## monoclinic Mn2CoS2O4 (space group Cm, No. 8), +1.6% uniaxial strain along [010]
HSE06 results
density of states within about 0.2 eV of the Fermi energy: 0.195 states/eV per atom
spin polarization around the Fermi energy: 26.22 %
largest on-site spin moment: 2.943 μ_B

## B2 VRu (space group Pm-3m), at 4 GPa
r2SCAN results
density of states within about 0.2 eV of the Fermi energy: 1.519 states/eV per atom
avg. Fermi velocity vF: 3.267 10⁵ m/s

## Au6CuAl2 (space group C2/m)
PBEsol results
density of states within about 0.2 eV of the Fermi energy: 0.276 states/eV per atom

## cubic MnSi (space group P213, No. 198), on the lattice of WSi
PBEsol results
density of states within about 0.2 eV of the Fermi energy: 0.473 states/eV per atom
spin polarization around the Fermi energy: -33.56 %
GH: 60.04 GPa
E_VRH: 133.4 GPa
c11: 139.7 GPa
c12: 15.97 GPa

## hexagonal Lu2AsTe (space group P63/mmc, No. 194), on the lattice of Sc2AsTe
r2SCAN results
density of states within about 0.2 eV of the Fermi energy: 0.376 states/eV per atom
GH: 64.48 GPa
E_VRH: 162.7 GPa
c11: 173.8 GPa
c12: 72.43 GPa
c13: 87.59 GPa

## orthorhombic AgSn2Se3 (space group Immm, No. 71)
PBEsol results
density of states within about 0.2 eV of the Fermi energy: 0.342 states/eV per atom

## hexagonal TiSe2 (space group P63mc, No. 186), at 1 GPa
r2SCAN+D3(BJ) results
remark: doubtful: the average over energy may be far from the value at the Fermi level itself, and can even change the other way
density of states within about 0.2 eV of the Fermi energy: 0.267 states/eV per atom

## trigonal Zr2PdNi3Al2 (space group P3m1, No. 156)
LDA results
remark: doubtful: the average over energy may be far from the value at the Fermi level itself, and can even change the other way
density of states within about 0.2 eV of the Fermi energy: 0.670 states/eV per atom

## orthorhombic LaYCu4Si4 (space group Cmmm, No. 65)
mBEEF results
density of states within about 0.2 eV of the Fermi energy: 0.239 states/eV per atom

## cubic HfFe5 (space group F-43m, No. 216), +1% biaxial strain in the (001) plane
PBEsol results
density of states within about 0.2 eV of the Fermi energy: 0.859 states/eV per atom
spin polarization around the Fermi energy: -21.85 %
largest on-site spin moment: 2.788 μ_B
MAE per atom (> 0 for easy axis): -0.013 meV per atom
MAE per unit volume (positive for easy-axis anisotropy): -0.168 MJ/m³
local orbital moment on the most magnetic species: 0.052 μ_B

## Cu4Ga (space group I4/m)
PBEsol results
density of states within about 0.2 eV of the Fermi energy: 0.302 states/eV per atom

## hexagonal Re2GaC (space group P63/mmc, No. 194)
r2SCAN results
density of states within about 0.2 eV of the Fermi energy: 0.763 states/eV per atom

## rhombohedral La3Te4 (space group R-3m, No. 166), on the lattice of La3Se4
HSE06 results
density of states within about 0.2 eV of the Fermi energy: 0.276 states/eV per atom

## orthorhombic Mg3TaS4 (space group Cmmm, No. 65)
r2SCAN results
density of states within about 0.2 eV of the Fermi energy: 0.366 states/eV per atom

## rhombohedral RaCrF6 (space group R-3m, No. 166)
LDA+SOC results
density of states within about 0.2 eV of the Fermi energy: 0.934 states/eV per atom
largest on-site spin moment: 1.657 μ_B

## orthorhombic In2CuMnS4 (space group Amm2, No. 38)
LDA results
density of states within about 0.2 eV of the Fermi energy: 0.363 states/eV per atom
spin polarization around the Fermi energy: -75.34 %
largest on-site spin moment: 3.617 μ_B

## Sn3SSe2Te3 (space group P3m1)
HSE06 results
density of states within about 0.2 eV of the Fermi energy: 0.117 states/eV per atom

## fcc Ir (space group Fm-3m), +3% biaxial strain in the (110) plane, other dimensions held
HSE06 results
density of states within about 0.2 eV of the Fermi energy: 0.711 states/eV per atom
avg. Fermi velocity vF: 9.704 10⁵ m/s

## Ta2WSiC4 (space group P3m1), +2.25% biaxial strain in the (0001) plane
PBEsol results
density of states within about 0.2 eV of the Fermi energy: 0.511 states/eV per atom
elastic strain energy: 10.81 meV per atom
mean in-plane stress σ∥ (positive = tensile): 5.917 GPa

## orthorhombic Na4Si3Ge (space group Pmm2, No. 25), -0.5% biaxial strain in the (010) plane
r2SCAN results
density of states within about 0.2 eV of the Fermi energy: 0.252 states/eV per atom
elastic strain energy: 0.306 meV per atom
mean in-plane stress σ∥ (positive = tensile): -0.456 GPa

## Ag5Pd3Al (space group Imm2)
PBEsol results
density of states within about 0.2 eV of the Fermi energy: 0.301 states/eV per atom

## LaFeIrAsP (space group C222)
PBEsol results
density of states within about 0.2 eV of the Fermi energy: 0.551 states/eV per atom

## Ba2IrAuCd4 (space group Amm2)
r2SCAN results
density of states within about 0.2 eV of the Fermi energy: 0.476 states/eV per atom

## δ-TaN (space group Fm-3m, No. 225), at 7.5 GPa
LAK results
density of states within about 0.2 eV of the Fermi energy: 0.398 states/eV per atom
avg. Fermi velocity vF: 10.21 10⁵ m/s

## SiC (space group P-4m2)
MS2 results
density of states within about 0.2 eV of the Fermi energy: 0.235 states/eV per atom

## tetragonal Sc4Fe (space group I4/m, No. 87), +3% uniaxial strain along [001]
TASK results
density of states within about 0.2 eV of the Fermi energy: 0.829 states/eV per atom

## rhombohedral Pb2SiGe2 (space group R3m, No. 160)
PBEsol results
density of states within about 0.2 eV of the Fermi energy: 0.286 states/eV per atom

## CuTa2W5 (space group Pm), on the lattice of TiTa2W5
r2SCAN results
density of states within about 0.2 eV of the Fermi energy: 0.534 states/eV per atom

## trigonal ZrTaNi2Au2Al2 (space group P3m1, No. 156)
HSE06 results
density of states within about 0.2 eV of the Fermi energy: 0.242 states/eV per atom

## rhombohedral Ti2VMo2 (space group R-3m, No. 166), at 4 GPa
HSE06 results
density of states within about 0.2 eV of the Fermi energy: 0.937 states/eV per atom

## Mn5CoNi (space group R3m)
SG4 results
density of states within about 0.2 eV of the Fermi energy: 1.469 states/eV per atom

## rhombohedral In5AsSb4 (space group R-3m, No. 166), at 2 GPa
PBEsol results
density of states within about 0.2 eV of the Fermi energy: 0.597 states/eV per atom